DFT results

CdSnO₂ (#99)
functional: rev-vdW-DF2
volume: 18.8 Å³ per atom

Pb₂Cd₂NiAu (#22)
functional: SevenNet-l3i5 (machine-learned potential)
remark: without LO-TO splitting
highest zone-center phonon: 181 cm⁻¹

InPGe (P63/mmc), on the lattice of InBGe
functional: PBEsol
mean distance to the nearest neighbour: 2.433 Å
mean distance from the P site to its 3 nearest neighbours: 2.032 Å

MnFeCo3Ni3 (R-3m)
functional: PBEsol
remark: doubtful
density of states within about 0.2 eV of the Fermi level: 1.093 states/eV per atom

Zn₄CdCuO₆ (#146)
functional: LDA
formation energy: -1.41 eV per atom

ordered In₀.₅Ga₀.₅P (#31), uniaxially strained by -1% along [100]
functional: PBEsol
volume: 22.5 Å³ per atom

CrCdCuF₆ (#163)
functional: PBE+U
volume: 13.7 Å³ per atom

Al5P3As2 (R3m), on the lattice of Ga5P3As2
functional: r²SCAN
electron effective mass: 0.32 electron masses